{"formula": "AlAsO₄", "sg": "I-4", "case": "electrons", "xc": "r2SCAN+SOC", "600 K Seebeck coefficient when doped to 1e+18 carriers per cubic centimeter [μV K⁻¹]": -509, "600 K Seebeck coefficient when doped to 1e+19 carriers per cubic centimeter [μV K⁻¹]": -313, "600 K Seebeck coefficient when doped to 1e+20 carriers per cubic centimeter [μV K⁻¹]": -135}
{"formula": "Na₂PdH₂", "sg": "I4/mmm", "case": "electrons", "xc": "r2SCAN+SOC", "remark": "The undoped crystal's own electrons and holes change the coefficient by 10 μV/K or more up to 10²⁰ per cm³ at 300 K, up to 10²⁰ at 600 K and up to 10²¹ at 900 K, and the second set's often at heavier doping and lower temperature too. Those values hang on the overlap, and on giving electrons and holes the same relaxation time. r2SCAN can close a real gap. HSE06 gives these bands no gap", "600 K Seebeck coefficient when doped to 1e+18 carriers per cubic centimeter [μV K⁻¹]": -45, "600 K Seebeck coefficient when doped to 1e+19 carriers per cubic centimeter [μV K⁻¹]": -45, "600 K Seebeck coefficient when doped to 1e+20 carriers per cubic centimeter [μV K⁻¹]": -45, "600 K Seebeck coefficient when doped to 1e+21 carriers per cubic centimeter [μV K⁻¹]": -36}
{"formula": "SrGaAlSe4", "sg": "P4/nbm", "case": "holes", "xc": "HSE06+SOC", "600 K Seebeck coefficient when doped to 1e+18 carriers per cubic centimeter [μV K⁻¹]": 690, "600 K Seebeck coefficient when doped to 1e+19 carriers per cubic centimeter [μV K⁻¹]": 491, "600 K Seebeck coefficient when doped to 1e+20 carriers per cubic centimeter [μV K⁻¹]": 294, "600 K Seebeck coefficient when doped to 1e+21 carriers per cubic centimeter [μV K⁻¹]": 108}
{"formula": "OsSbTe", "sg": "P21/c", "case": "holes", "xc": "HSE06+SOC", "600 K Seebeck coefficient when doped to 1e+18 carriers per cubic centimeter [μV K⁻¹]": 702, "600 K Seebeck coefficient when doped to 1e+19 carriers per cubic centimeter [μV K⁻¹]": 504, "600 K Seebeck coefficient when doped to 1e+20 carriers per cubic centimeter [μV K⁻¹]": 310, "600 K Seebeck coefficient when doped to 1e+21 carriers per cubic centimeter [μV K⁻¹]": 141}